DFT results

tetragonal V-Sn compound V2Sn (I4/mmm), +2% (100) biaxial strain, out-of-plane dimension fixed
functional: PET-OMat-S (machine-learned potential)
total energy per atom referenced to zero strain: 11.70 meV per atom
mean biaxial stress (tension positive): 5.626 GPa

chalcopyrite CuBS2, uniaxially strained by -1% along [110]
functional: r2SCAN meta-GGA
total energy per atom referenced to zero strain: 0.845 meV per atom
uniaxial stress (tension positive): -1.935 GPa

Bi2O2Se (I4/mmm), +0.5% uniaxial strain along [100]
functional: AM05
total energy per atom referenced to zero strain: 0.155 meV per atom
uniaxial stress (tension positive): 0.607 GPa

trigonal magnesium cadmium tin sulfide (MgCdSnS3) (P3m1), +1% (11-20) biaxial strain, out-of-plane dimension fixed
functional: DFT (PBEsol)
total energy per atom referenced to zero strain: 2.108 meV per atom
mean biaxial stress (tension positive): 1.620 GPa

Ta3N5 (Cmcm), +0.75% biaxial strain in the (010) plane
functional: DFT (PBEsol)
total energy per atom referenced to zero strain: 1.907 meV per atom
mean biaxial stress (tension positive): 3.198 GPa

CaSn2 (P-3m1), +1.5% uniaxial strain along [11-20]
functional: HSE06 hybrid DFT
total energy per atom referenced to zero strain: 1.047 meV per atom
uniaxial stress (tension positive): 0.715 GPa

PdCoO2 delafossite, -1.6% biaxial strain parallel to (10-10)
functional: PET-OMat-S (machine-learned potential)
total energy per atom referenced to zero strain: 7.662 meV per atom
mean biaxial stress (tension positive): -7.381 GPa

trigonal ZrSn2S4Se2 (P3m1), +3% [11-20] uniaxial strain, lateral dimensions fixed
functional: rVV10
total energy per atom referenced to zero strain: 7.147 meV per atom
uniaxial stress (tension positive): 3.003 GPa

Mn2FeGa (F-43m), -3% biaxial strain in the (001) plane
functional: HSE06 hybrid DFT
remark: doubtful
total energy per atom referenced to zero strain: 28.83 meV per atom
mean biaxial stress (tension positive): 5.844 GPa

K2NaIrH6 (Fm-3m), +1.6% biaxial strain in the (110) plane
functional: DFT (PBEsol)
total energy per atom referenced to zero strain: 1.362 meV per atom
mean biaxial stress (tension positive): 1.039 GPa

HfSiO4 (I41/amd), +1% uniaxial strain along [001]
functional: r2SCAN meta-GGA
total energy per atom referenced to zero strain: 1.328 meV per atom
uniaxial stress (tension positive): 3.916 GPa

tetragonal platinum monosulfide (P4_2/m), +1.5% (001) biaxial strain, out-of-plane dimension fixed
functional: SevenNet-l3i5 (machine-learned potential)
total energy per atom referenced to zero strain: 6.900 meV per atom
mean biaxial stress (tension positive): 4.009 GPa

Mg3BN3 (P63/mmc), +1.5% biaxial strain in the (0001) plane, other dimensions held
functional: rev-vdW-DF2
total energy per atom referenced to zero strain: 4.082 meV per atom
mean biaxial stress (tension positive): 3.256 GPa

AlNbO4 (I-4m2), +2% biaxial strain in the (001) plane
functional: DFT (PBEsol)
total energy per atom referenced to zero strain: 8.954 meV per atom
mean biaxial stress (tension positive): 6.407 GPa

monoclinic SbSeCl (C2/m), +3% (100) biaxial strain, out-of-plane dimension fixed
functional: r2SCAN+rVV10
total energy per atom referenced to zero strain: 8.379 meV per atom
mean biaxial stress (tension positive): 1.508 GPa

monoclinic In3GaAs3Sb (Pm), uniaxially strained by +1.5% along [001]
functional: r2SCAN meta-GGA
total energy per atom referenced to zero strain: 1.591 meV per atom
uniaxial stress (tension positive): 1.192 GPa

tetragonal barium peroxide, uniaxially strained by +0.75% along [001]
functional: MACE-MPA-0 (machine-learned potential)
total energy per atom referenced to zero strain: 0.353 meV per atom
uniaxial stress (tension positive): 0.847 GPa

trigonal scandium indium gallium nitride (Sc3In2GaN6) (P3m1), sheared by +1.12% between the [1-100] and [0001] axes
functional: optPBE-vdW
total energy per atom referenced to zero strain: 0.278 meV per atom
tangential stress: 0.528 GPa

beta-lead monoxide, -1% biaxial strain parallel to (100)
functional: r2SCAN+rVV10
total energy per atom referenced to zero strain: 1.343 meV per atom
mean biaxial stress (tension positive): -1.140 GPa

monoclinic rubidium potassium oxide (RbKO2) (C2/c), +2.25% [001] uniaxial strain, lateral dimensions fixed
functional: DFT (PBEsol)
total energy per atom referenced to zero strain: 1.484 meV per atom
uniaxial stress (tension positive): 1.044 GPa

alpha-boron (R-3m), +1.2% biaxial strain parallel to (0001)
functional: MACE-MPA-0+D3(BJ) (machine-learned potential)
total energy per atom referenced to zero strain: 3.012 meV per atom
mean biaxial stress (tension positive): 5.726 GPa

SnPbGe3Si3 (Pm), +1.6% biaxial strain in the (001) plane, other dimensions held
functional: GFN1-xTB (tight binding)
total energy per atom referenced to zero strain: 5.391 meV per atom
mean biaxial stress (tension positive): 2.008 GPa

tetragonal lanthanum vanadate (I4_1/amd), uniaxially strained by +1% along [001]
functional: PET-OMAD-S+D3(BJ) (machine-learned potential)
total energy per atom referenced to zero strain: 0.972 meV per atom
uniaxial stress (tension positive): 2.029 GPa

rhombohedral alite (tricalcium silicate), uniaxially strained by -0.5% along [0001]
functional: rigid-ion Morse (force field)
total energy per atom referenced to zero strain: 0.138 meV per atom
uniaxial stress (tension positive): -0.630 GPa